formula & space group & case & theory & remark & result \\
\hline
Hf$_{6}$In$_{2}$S (111) & Fm$\bar{3}$m & 5.3-Å-thick slab & DFT (PBEsol) & - & WF 4.22 eV \\
TaFePt$_{2}$ & I4/mmm & neutral Fe-site vacancy, 36-atom host supercell, chemical potentials taken from the elemental phases & DFT (r2SCAN) & - & defect formation enthalpy ΔH$_{f}$ 1.06 eV \\
Rb4IrO4 & I4/m & - & DFT (LDA) & not the ground state & net spin moment 0.33 μB per atom \\
W$_{2}$N$_{3}$ (ditungsten trinitride) & Cm & - & r²SCAN+rVV10 & doubtful: the average over energy may be far from the value at the Fermi level itself, and can even change the other way & average DOS within approximately ±0.4 eV of the Fermi level 0.080 states/eV per atom \\
Sr4Pd4Au4As4Bi3Sb & I4mm & - & v2-sregTM & - & average DOS within approximately ±0.4 eV of the Fermi level 0.433 states/eV per atom \\
HfPt$_{6}$Ag & P4/mmm & - & DFT (r2SCAN) & - & average DOS within approximately ±0.4 eV of the Fermi level 0.756 states/eV per atom \\
Hf$_{3}$TiIn (001) & Cmcm & 8.7-Å-thick slab & DFT (r2SCAN) & - & average DOS within approximately ±0.2 eV of the Fermi level 1.062 states/eV per atom \\
FeCoSi & - & (010)-oriented slab, ~7 Å thick, outermost Co replaced by Zr & hybrid DFT (HSE06) & doubtful & WF 3.33 eV \\
Sn$_{2}$TeSe$_{6}$ & C2/m & - & PET-OMat-S+D3(BJ) (machine-learned potential) & without LO-TO splitting & maximum zone-center phonon frequency (no LO-TO splitting) 240 cm-1 \\
Li$_{2}$Mg$_{2}$BiAs & P$\bar{4}$m2 & Cu dopant on a Mg site, site fraction 1/8 & WC & doubtful: it includes the strain energy of another functional's geometry & ΔE$_{sub}$ 1.63 eV \\
SrPb$_{2}$F$_{6}$ (001) & Immm & 18.6-Å-thick slab & SevenNet-l3i5+D3(BJ) (machine-learned potential) & - & γ$_{surf}$ 0.46 J/m2 \\
Hf$_{2}$Ge & I4/mcm & Ru dopant on a Hf site, site fraction 1/16 & OFR2 & doubtful: it includes the strain energy of another functional's geometry & ΔE$_{sub}$ 1.29 eV \\
Li$_{6}$P$_{2}$Te$_{7}$Se & Pm & - & PET-OMat-S (machine-learned potential) & - & B$_{0}$ 20 GPa \\
Ti$_{3}$Mo$_{2}$Pt & P4/mmm & - & DFT (r2SCAN) & - & heat of formation -0.44 eV atom⁻¹ \\
AgTlO2 & R-3m & (11-20) surface, 12.0 Å film & HSE03 & - & calculated E$_{g}$^dir 0.528 eV \\
Cs2IrBr5 & P4/mmm & - & DFT (PBEsol) & - & net spin moment 0.07 μB per atom \\
Ti$_{2}$ZnN & P6$_{3}$/mmc & P dopant on a N site, site fraction 1/8 & SOGGA & - & average DOS within approximately ±0.4 eV of the Fermi level 0.580 states/eV per atom \\
Ba2CaS3 & Immm & (100) surface, 6.4 Å film & N12-SX & - & VBM depth below vacuum 3.91 eV \\
Pb$_{6}$Se$_{5}$Te (10$\bar{1}$0) & P$\bar{3}$m1 & 7.5-Å-thick slab & HSEsol & - & calculated E$_{g}$^dir 1.474 eV \\
Fe$_{4}$Pt$_{2}$Pd$_{2}$Ni & - & (100)-oriented slab, ≈11-Å-thick layer with the outermost Pd substituted by Ag, indices in the ordered crystal's lattice basis & rMS-RPBEl & - & net spin moment 1.57 μB per atom \\
Hf2TiSnZn2N2 & Amm2 & - & DFT (r2SCAN) & - & heat of formation -0.48 eV atom⁻¹ \\
CaS$_{2}$O$_{6}$ & R3 & - & r²SCAN+D3(BJ) & doubtful: two programs disagree under rVV10 & effective mass of electrons 0.98 m_0 \\
In8GaSn6 & R-3 & - & hybrid DFT (HSE06) & doubtful: it includes the strain energy of another functional's geometry & heat of formation 0.10 eV atom⁻¹ \\
AgCu (110) & P4/mmm & 8.2-Å-thick slab & DFT (r2SCAN) & doubtful & average DOS within approximately ±0.2 eV of the Fermi level 0.319 states/eV per atom \\
stannite Cu2CdSnS4 & I-42m & Bi substituting for Cu, 1 in 8 & PET-OMAD-S (machine-learned potential) & - & ΔE$_{sub}$ 1.97 eV \\
Ba2SrTaO6 & P21/c & Na substituting for Sr, 1 in 4 & r²SCAN+SOC & - & average DOS within approximately ±0.4 eV of the Fermi level 0.993 states/eV per atom \\
BaScAuTe$_{3}$ (110) & Cmcm & 4.2-Å-thick slab & HSEsol & doubtful: the cells may differ in a second way, such as a distortion that only some of them made, so their differences needn't come from the stated change & VBM depth below vacuum 4.86 eV \\
RuIr$_{7}$ & Fm$\bar{3}$m & - & r²SCAN+rVV10 & - & average DOS within approximately ±0.4 eV of the Fermi level 0.900 states/eV per atom \\
Mn12Si3Ge & Pm-3m & - & DFT (PBEsol) & doubtful & average DOS within approximately ±0.4 eV of the Fermi level 0.916 states/eV per atom; spin polarisation in the vicinity of the Fermi level 69.11 %; Hill shear modulus 101.9 GPa; E$_{Hill}$ 265.1 GPa; highest Γ-point phonon frequency of the simulation cell 376.8 cm-1; maximum spin magnetic moment on a single atom 2.351 μB \\
Na$_{2}$TiO$_{3}$ & - & (001)-oriented slab, ~8 Å thick, outermost Na replaced by Ag & HSEsol & - & calculated E$_{g}$^dir 3.855 eV \\
Hf$_{2}$TaSe$_{4}$Te$_{2}$ & P3m1 & S dopant on a Te site (next to 3 Hf), site fraction 1/8 & r²SCAN+D3(BJ) & - & average DOS within approximately ±0.4 eV of the Fermi level 0.296 states/eV per atom \\
NbMo$_{2}$Pt & P4$_{2}$/mmc & neutral Mo-site vacancy, supercell of 32 atoms & r²SCAN+SOC & - & average DOS within approximately ±0.4 eV of the Fermi level 1.011 states/eV per atom \\